GdCu$_{2}$Al$_{3}$ in P6/mmm, No. 191 by r2SCAN -> density of states within about 0.2 eV of the Fermi level 0.245 states/eV per atom, spin polarisation near the Fermi level 1.19 %, largest spin moment on one atom 6.840 μB
MgAg$_{2}$SnSe$_{4}$ in I$\bar{4}$2m, No. 121 by PET-OMAD-S (machine-learned potential) -> bulk modulus 50 GPa
Pd3CuIn2 in P3m1 by LDA (VWN) -> calculated band gap 0.00 eV
Ti$_{2}$FeCoSb$_{2}$ in R3m, No. 160 by LDA -> net moment 0.15 μB per atom
anosovite-type tritantalum pentanitride, under biaxial strain of +0.5% in the (100) plane by r2SCAN -> mean electron mass 0.45 electron masses
Zr$_{5}$TiGa$_{2}$C$_{2}$ in Amm2, No. 38 by r2SCAN+SOC -> density of states within about 0.2 eV of the Fermi level 0.665 states/eV per atom
Sr2RhCdN in P4/mmm, -2% uniaxial strain along [001] by HSE06 -> calculated band gap 0.00 eV
FeCo$_{8}$ in I4/mmm, No. 139, +2% uniaxial strain parallel to [110] by SevenNet-l3i5 (machine-learned potential) -> volume 11.1 Å³ per atom
CoIn$_{2}$TiO$_{6}$ in R3, No. 146 by PBEsol -> largest spin moment on one atom 2.516 μB
LuZrSi$_{2}$ in Amm2, No. 38, in the YLuSi$_{2}$ lattice by r2SCAN -> mean distance to the nearest neighbour 2.706 Å, mean distance from the Zr site to its 7 nearest neighbours 2.955 Å
Zr$_{3}$Nb$_{5}$Si$_{8}$ in Pm, No. 6 by PET-MAD-S 1.6 (machine-learned potential) -> shear modulus (Hill average) 104.6 GPa, Young's modulus (Hill average) 259.5 GPa, Poisson's ratio (Hill average) 0.240, longitudinal speed of sound in a polycrystal 7.012 km/s, transverse speed of sound in a polycrystal 4.099 km/s, elastic Debye temperature 536.5 K
TiRuFeGe in F-43m by MACE-MPA-0 (machine-learned potential) -> shear modulus (Hill average) 111.6 GPa, Young's modulus (Hill average) 293.2 GPa, elastic constant C11 412.6 GPa, elastic constant C12 187.8 GPa, elastic constant C44 111.0 GPa, Poisson's ratio (Hill average) 0.314
hafnium(IV) telluride in P6$_{3}$mc, No. 186, under biaxial strain of -0.8% in the (0001) plane by r2SCAN+D3(BJ) -> density of states within about 0.2 eV of the Fermi level 0.213 states/eV per atom, energy relative to the unstrained cell 1.254 meV/atom, mean in-plane stress, positive in tension -0.759 GPa
Sc4PSeS2 in P2/m, +2% biaxial strain in the (100) plane by PET-OMat-S (machine-learned potential) -> volume 19.2 Å³ per atom
V2Ru3Ir3 in R-3m, +3.6% shear strain between [0001] and [11-20] by HSE12s -> energy relative to the unstrained cell 8.911 meV/atom, shear stress 6.139 GPa
PdTe$_{5}$ in C2/m, No. 12, under biaxial strain of +2% in the (001) plane, other dimensions fixed by rSCAN -> calculated band gap 0.00 eV
Hf$_{3}$TaSiGe in Aem2, No. 39 by r2SCAN -> density of states within about 0.4 eV of the Fermi level 0.385 states/eV per atom, energy relative to the C2 order -2.824 meV/atom
ScSe$_{3}$ in Cmcm, No. 63, +2.4% uniaxial strain parallel to [010] by SOGGA -> density of states within about 0.2 eV of the Fermi level 0.189 states/eV per atom
Hf2Ti4NiSb in Pm by SG4 -> density of states within about 0.2 eV of the Fermi level 0.972 states/eV per atom
Fe$_{4}$Co$_{3}$Mn in Pmmm, No. 47 by PBEsol (remark: doubtful) -> lowest optical phonon at the zone centre (negative if imaginary) 168.8 cm⁻¹
Ge$_{6}$Se$_{5}$Te in C2/m, No. 12, under biaxial strain of -2% in the (010) plane by MACE-MPA-0 (machine-learned potential) -> energy relative to the unstrained cell 3.551 meV/atom, mean in-plane stress, positive in tension -1.287 GPa
Fe$_{3}$Al$_{2}$ in Fdd2, No. 43, under biaxial strain of -2.4% in the (010) plane by r2SCAN -> calculated band gap 0.00 eV
NiAg$_{2}$Sn$_{3}$ in P3m1, No. 156 by SCAN -> density of states within about 0.2 eV of the Fermi level 0.520 states/eV per atom
Mg$_{5}$Cd in Amm2, No. 38, in the Mg$_{5}$In lattice by PBEsol -> bulk modulus 35 GPa